Calculated properties

Ba5V5O14 (C2) by r2SCAN+U → bulk modulus 105 GPa
Pt2MnAl (No. 123) by r2SCAN meta-GGA → sizes of spin moments (with spin-orbit coupling, Mn) 3.96 μB
CsYbS2 (No. 166) by r2SCAN+rVV10 → states at the Fermi level 0.41 per eV per atom
LaYZr2O7 (No. 74) by r2SCAN meta-GGA → bulk over shear modulus 1.87, longitudinal sound speed 7.19 km/s, transverse sound speed 4.02 km/s, mean sound speed 4.47 km/s, Debye temperature 556 K, minimum lattice thermal conductivity 1.5 W/(m K)
C26H24MnN6O2S2 (P-1) by r2SCAN+rVV10 → mean Bader basin volume (N) 14.3 Å³, mean Bader basin volume (H) 6.0 Å³, mean Bader basin volume (Mn) 10.7 Å³, mean Bader basin volume (C) 9.9 Å³, mean Bader basin volume (O) 18.7 Å³, mean Bader basin volume (S) 28.8 Å³
AgInF4 (No. 65) by r2SCAN meta-GGA → volume 16.1 Å³ per atom
Rb3BaMg2Cl9 (No. 164) by r2SCAN+rVV10 → energy above hull 67 meV/atom, cohesive energy 3.73 eV/atom, density 2.85 g/cm³
Mn7SbO8(AsO4) (No. 74) by r2SCAN+U → elastic constant (C44) 54.3 GPa, elastic constant (C55) 52.3 GPa, elastic constant (C66) 34.6 GPa
MgZr2Se4 (No. 10) by r2SCAN meta-GGA → bulk modulus 62 GPa
CaBi4Cu3O12 (No. 204) by HSE06 hybrid DFT → sizes of the largest moments within atomic spheres (Cu) 0.69 μB
Zr3Nb2Ir3 (No. 193) by r2SCAN meta-GGA → shear modulus 72.4 GPa, Young's modulus 193 GPa, Poisson ratio 0.33, density 11.7 g/cm³, hydrostatic bulk modulus 194 GPa, universal anisotropy index 0.30
Ca2GaTaO6 (No. 14) by r2SCAN meta-GGA → electron mass (at 6° from the normal to the ab plane) 1.2 m_e, electron mass (along b) 1.5 m_e, electron mass (at 6° from a) 1.9 m_e
Sc3Ni6Al2 (No. 229) by r2SCAN meta-GGA → shear modulus 70.2 GPa, Young's modulus 177 GPa, Poisson ratio 0.26, density 5.73 g/cm³, hydrostatic bulk modulus 124 GPa, universal anisotropy index 0.47
Cs6I5 (No. 12) by r2SCAN+rVV10 → mean Bader basin volume (Cs) 47.5 Å³, mean Bader basin volume (I) 65.3 Å³
La8Ru2Zn (No. 12) by r2SCAN meta-GGA → field gradient Vzz (Ru) -21.8 ×10²¹ V/m², field gradient's asymmetry (Ru) 0.15, quadrupole coupling size (Ru) 243 MHz, highest NQR line (Ru) 72.5 MHz, field gradient Vzz (Zn) -10.9 ×10²¹ V/m², field gradient's asymmetry (Zn) 0.61
ZrTiCSb (No. 187) by r2SCAN meta-GGA → field gradient Vzz (Zr) 3.47 ×10²¹ V/m², field gradient's asymmetry (Zr) 0.00, quadrupole coupling size (Zr) 14.8 MHz, highest NQR line (Zr) 4.43 MHz, field gradient Vzz (Ti) 1.08 ×10²¹ V/m², field gradient's asymmetry (Ti) 0.00